r2SCAN meta-GGA predicts that monoclinic InAgSr<sub>2</sub>P<sub>2</sub>H<sub>2</sub> (P2<sub>1</sub>/m, no. 11) has a net spin moment of 0.0 μB/atom.

r2SCAN meta-GGA predicts that orthorhombic V<sub>3</sub>CdHgAgSr<sub>2</sub>O<sub>12</sub> (Ibca, no. 73) has a net spin moment of 0.0 μB/atom.

r2SCAN+rVV10 gives rhombohedral ordered Hg<sub>0.75</sub>Cd<sub>0.25</sub>Br<sub>2</sub> (R-3m, no. 166) a net spin moment of 0.0 μB/atom.

r2SCAN meta-GGA gives rhombohedral intermetallic OsIr<sub>3</sub>Al<sub>4</sub> (R-3m, no. 166) a net spin moment of 0.0 μB/atom.

r2SCAN+rVV10 gives orthorhombic copper mercury gallium telluride CuHg<sub>2</sub>GaTe<sub>4</sub> (Pmn2<sub>1</sub>, no. 31) a net spin moment of 0.0 μB/atom.

r2SCAN meta-GGA predicts that orthorhombic intermetallic Y<sub>3</sub>Rh (Pnma, no. 62) has a net spin moment of 0.1 μB/atom.

r2SCAN meta-GGA gives triclinic ordered MgHf<sub>0.5</sub>Zr<sub>1.5</sub>N<sub>3</sub> (P-1, no. 2) a net spin moment of 0.0 μB/atom.

r2SCAN+rVV10 gives orthorhombic beryllium fluoride BeF<sub>2</sub> (Cmc2<sub>1</sub>, no. 36) a net spin moment of 0.0 μB/atom.

r2SCAN meta-GGA predicts that tetragonal Sc<sub>7</sub>As<sub>3</sub>Se<sub>6</sub> (P4/mmm, no. 123) has a net spin moment of 0.0 μB/atom.

r2SCAN meta-GGA gives orthorhombic Al<sub>6</sub>As<sub>4</sub>O<sub>15</sub> (C222<sub>1</sub>, no. 20) a net spin moment of 0.0 μB/atom.

r2SCAN meta-GGA predicts that orthorhombic PtOsTaYSb<sub>2</sub> (Pmn2<sub>1</sub>, no. 31) has a net spin moment of 0.0 μB/atom.

r2SCAN meta-GGA predicts that triclinic magnesium copper antimonide Mg<sub>11</sub>Cu<sub>2</sub>Sb<sub>8</sub> (P-1, no. 2) has a net spin moment of 0.0 μB/atom.